Q: What does r²SCAN+rVV10 with HSE06 band edges give for the Cu<sub>2</sub>O(111) (Pn-3m)/ZnSiN<sub>2</sub>(100) (Pna2<sub>1</sub>) heterojunction?
A: The valence band offset E<sub>v</sub>(Cu<sub>2</sub>O) − E<sub>v</sub>(ZnSiN<sub>2</sub>) is 1.22 eV and the conduction band offset E<sub>c</sub>(Cu<sub>2</sub>O) − E<sub>c</sub>(ZnSiN<sub>2</sub>) is -1.71 eV.

Task: estimate the r2SCAN result for AlZnAu (space group Fddd).
Answer: V/N 18.1 Å³/atom

Q: What does r²SCAN+rVV10 give for Mg(10-11) (P6<sub>3</sub>/mmc) on top of CrSi<sub>2</sub>(10-10) (P6<sub>2</sub>22) (remark: this method failed a lab check: work of separation)?
A: The work of interfacial separation is 2.29 J/m².

Q: What does r²SCAN+rVV10 give for Fm-3m Xe(100) on Imma SiB3(100), fit 2?
A: The smallest cross-interface atomic separation is 3.05 Å.

Q: What does r²SCAN+rVV10 with HSE06 band edges give for the InGaSb<sub>2</sub>(112) (P-4m2) [zincblende (110)]/AlSb(110) (F-43m) heterojunction?
A: The valence band offset E<sub>v</sub>(InGaSb<sub>2</sub>) − E<sub>v</sub>(AlSb) is 0.600 eV and the conduction band offset E<sub>c</sub>(InGaSb<sub>2</sub>) − E<sub>c</sub>(AlSb) is -0.842 eV.

Task: estimate the r²SCAN+rVV10 with HSE06 band edges result for Ag(100) (Fm-3m)/Sr<sub>2</sub>In<sub>2</sub>O<sub>5</sub>(100) (Ima2) (remark: this method failed a lab check: a barrier's change between two metals on one substrate).
Answer: n-type SBH 1.87 eV and p-type SBH 0.425 eV

Task: estimate the r²SCAN+rVV10 result for ZrSi<sub>2</sub>(010) (Cmcm) on top of TmAu(110) (Pm-3m), fit 2.
Answer: work of interfacial separation 3.11 J/m², smallest cross-interface atomic separation 2.63 Å and work function difference (ZrSi<sub>2</sub> minus TmAu) 1.71 eV

Q: What does r²SCAN+rVV10 give for YTaO<sub>4</sub>(010) (P2/c) on top of Sb<sub>2</sub>Te<sub>3</sub>(0001) (R-3m)?
A: The work of interfacial separation is 0.339 J/m², the smallest cross-interface atomic separation is 3.18 Å and the interfacial dipole shift is 0.262 eV.

Q: What does r²SCAN+rVV10 give for HfGe<sub>2</sub>(010) (Cmcm) on top of AlGaN<sub>2</sub>(100) (Pmc2<sub>1</sub>) [wurtzite (11-20)] (remark: this method failed a lab check: work of separation)?
A: The work of interfacial separation is 2.65 J/m².

Task: estimate the r²SCAN+rVV10 result for CsGeI<sub>3</sub>(11-20) (R3m) on top of BaSnO<sub>3</sub>(100) (Pm-3m), fit 2.
Answer: work of interfacial separation 0.243 J/m², smallest cross-interface atomic separation 2.89 Å and interfacial dipole shift 0.269 eV

Task: estimate the r²SCAN+rVV10 result for La(0001) (P6<sub>3</sub>/mmc) on top of ZnGeP<sub>2</sub>(110) (I-42d) (remark: this method failed a lab check: work of separation).
Answer: work of interfacial separation 2.31 J/m²

Q: What does r²SCAN+rVV10 give for CaNb<sub>2</sub>O<sub>4</sub>(100) (Pbcm) on top of BeTe(110) (F-43m)?
A: The work of interfacial separation is 0.838 J/m², the smallest cross-interface atomic separation is 2.53 Å and the interfacial dipole shift is 0.0235 eV.

Q: What does r²SCAN+rVV10 with HSE06 band edges give for the Td-MoTe<sub>2</sub>/ML PtSe<sub>2</sub> contact (remark: this method failed a lab check: a barrier's change between two contacts, against spectra)?
A: The n-type SBH is 0.809 eV and the p-type SBH is 0.932 eV.

Task: estimate the r²SCAN+rVV10 with HSE06 band edges result for the SrZrO<sub>3</sub>(010) (Pnma)/Ga<sub>2</sub>O<sub>3</sub>(100) (C2/m) heterojunction.
Answer: valence band offset E<sub>v</sub>(SrZrO<sub>3</sub>) − E<sub>v</sub>(Ga<sub>2</sub>O<sub>3</sub>) -0.0567 eV and conduction band offset E<sub>c</sub>(SrZrO<sub>3</sub>) − E<sub>c</sub>(Ga<sub>2</sub>O<sub>3</sub>) 1.08 eV

Task: estimate the r²SCAN+rVV10 result for SrRuO<sub>3</sub>(101) (Pnma) on top of HoRh(100) (Pm-3m).
Answer: work of interfacial separation 4.98 J/m², smallest cross-interface atomic separation 2.18 Å and work function difference (SrRuO<sub>3</sub> minus HoRh) 0.993 eV

Task: estimate the r²SCAN+rVV10 with HSE06 band edges result for the TiO<sub>2</sub>(112) (I4<sub>1</sub>/amd)/Lu<sub>2</sub>WO<sub>6</sub>(100) (P2/c) heterojunction.
Answer: valence band offset E<sub>v</sub>(TiO<sub>2</sub>) − E<sub>v</sub>(Lu<sub>2</sub>WO<sub>6</sub>) 0.273 eV and conduction band offset E<sub>c</sub>(TiO<sub>2</sub>) − E<sub>c</sub>(Lu<sub>2</sub>WO<sub>6</sub>) -0.876 eV